DFT results

| formula | case | functional | remark | result |
|---|---|---|---|---|
| Al-terminated L12 Al3Sc(100) with one adsorbed H atom per cell | in-plane cell area 134 Å² | LAK + Boltzmann transport | the same calculation in r2SCAN missed its lab check on pure metals | 1 - p (0 for a specular surface) 0.113; one surface's contribution to (ρ − ρ0)d in a thick film 3.04 μΩ cm nm; per-defect diffuse scattering cross section 12.7 Å²; resistivity-thickness product increment from surface defects, per unit areal density (1 nm⁻²), referenced to the clean surface 3.41 μΩ cm nm |
| clean Ru(0001) vs. a-Si3N4 bearing 4.3 NH2/nm² and 4.3 NH/nm² | initial uptake of tricarbonyl(2,3-dimethylbutadiene)ruthenium after the inhibitor acetic acid (100 Pa; a full layer wherever it stays), at 10 Pa precursor | transition-state theory on rev-vdW-DF2//r2SCAN+rVV10 (no better than guessing on published processes) | this method missed its lab check on sticking probabilities; first steps on ideal surfaces, not a film's selectivity; one patch of a glass that a learned potential made; the slab has a lower form; this approach missed its lab check on selectivity; uptake on Ru(0001) is rough; uptake on Si3N4 may be too low | log10 of the ratio of the uptake rate on Ru(0001) to that on Si3N4 at 150 °C -10.5; log10 of the ratio of the uptake rate on Ru(0001) to that on Si3N4 at 250 °C -8.4; log10 of the ratio of the uptake rate on Ru(0001) to that on Si3N4 at 350 °C -5.9 |
| amorphous In-Ga-Zn oxide (In:Ga:Zn = 2:1:1) | O atom (bonded to 3 In and 1 Ga at 1.96 to 2.19 Å), defect-free, quenched sample 2 | HSE06 on r2SCAN geometries | such values missed their lab check; a learned potential made the glass; the sign means little, as η is near 1 | C_Q(¹⁷O) -2.36 MHz |
| BCl3 adsorbed on a freestanding graphene sheet | adsorbed as the whole molecule, 0.77 per square nanometre | RPBE-D3//r2SCAN+rVV10 | not checked against measurements | adsorption energy (negative if bound) -0.34 eV |
| the (20-23)[1-210] symmetric tilt grain boundary in hcp Zr | - | GGA-PBEsol | not checked against measurements; the work of separation may be too high; may depend on the cell's size | ideal work of separation 3.15 J/m2 |
| the gas-phase dissociative ionization e⁻ + WHCl3 → WHCl2⁺ + Cl + 2 e⁻ | - | r2SCAN-D4//ωB97X-D3(BJ) | not checked against measurements | minimum energy thermochemically required for the reaction at 0 K 12.44 eV |
| (201)[010] symmetric tilt grain boundary in θ-CuAl2 | - | r²SCAN | may include another fault beside the boundary | nearest-neighbor Al-Al distance (shortest) 2.65 angstrom; minimum Al–Cu separation 2.47 angstrom; nearest-neighbor Cu-Cu distance (shortest) 2.40 angstrom |
| initially bare Mo(110), after adsorbing 14.3 H per nm² | removal of one surface atom as Mo(g), 0.84 nm² cell | RPBE//r2SCAN+rVV10 | not checked against measurements; an upper bound | ΔE_rem (minimum over sites found, any ligands supplied by the surface) 7.13 eV |
| Al(CH3)2* → Al(CH3)* + CH3* on Al-terminated Al3Ti(110) | - | r2SCAN+rVV10//rev-vdW-DF2 | this method puts whole depositions too far uphill | reaction energy with each species adsorbed separately 0.09 eV |
| (111)-stacked superlattice of perovskite-structured SrTiO3 and LaScO3 | repeat unit of 2 then 2 cation planes, zero applied stress, P1 symmetry, axes a ≤ b ≤ c of the pseudocubic cell | PBEsol on r2SCAN+rVV10 geometries | this method missed its lab check | ion-clamped dielectric constant in the a direction 5.41; optical dielectric constant along the b axis 5.46; c-axis electronic dielectric constant 5.46 |
| GaN | beryllium hopping between interstitial positions, path: the lowest for long-range travel within one plane, charge +2 | GGA-PBEsol | a rival form or path lies close; not checked against measurements | volume of migration, defined as +∂Em/∂p -0.4 Å^3; strain derivative of the migration barrier for biaxial strain in the (001) plane (tensile positive) 20 meV/%; (∂Em/∂ε)_min over orientations, uniaxial stress along [100], tension positive 6 meV/%; max. dE_m/dε over orientations (uniaxial stress ∥ [100], tensile ε > 0) 8 meV/% |
| gaseous B(CO) | name: carbonylboron | ωB97X-D3(BJ) | - | B Hirshfeld charge 0.08 e; net Hirshfeld charge on coordinated CO -0.08 e; Hirshfeld Nα − Nβ for the B atom 1.99; Hirshfeld spin on the bound CO 1.01 |
| reaction AlCpI2* → AlI2* + (Cp)* on Al/Ni-terminated NiAl(110) | - | optB88-vdW//rev-vdW-DF2 | this method puts whole depositions too far uphill | reaction energy with each species adsorbed separately 0.18 eV |
| Al/W co-doped tetragonal ZrO2 (P42/nmc) with 12.5% Al and 6.25% W on the cation sites | fully relaxed, single Zr26Al4W2O64 SQS | HSE | not checked against measurements; the tetragonal cell is distorted, and is tetragonal only on average | calculated band gap (counting any defect levels) 4.47 eV |
| aqueous cleavage of the Sb-O bond of Sb(OH)2-OSb(OH)2 (a cluster model of the native oxide of a III-V compound of Sb) by HCl | extra explicit H2O: 3, etchant: 1 mol/L, preassociated, mechanism: associative | r2SCAN-D4/SMD//B3LYP-D4 | this method missed its lab check | Gibbs energy change ΔG for forming the prereaction complex from the separated reactants at 25 °C -0.7 kJ mol⁻¹; ΔG for forming the first intermediate, an adduct, from the separate reactants at 25 °C -0.3 kJ mol⁻¹; relative free energy of the second transition structure (H transfer) at 25 °C, with the sum of the isolated reactants set to zero 1.8 kJ mol⁻¹; Gibbs free energy of the second intermediate (adduct) relative to the separated reactants at 25 °C -11.1 kJ mol⁻¹; relative free energy of the product complex (PC) at 25 °C, with the sum of the isolated reactants set to zero -8.3 kJ mol⁻¹ |
| hydroxylated MgO(111), with 13.1 bridging OH per nm² | reaction O-H* + SiMe3(NMe2) → O-SiMe3* + HNMe2 (first ligand exchange), 0.91 nm² cell | r2SCAN+rVV10 | - | zero-point energy correction to the adsorption energy before reaction 0.00 eV |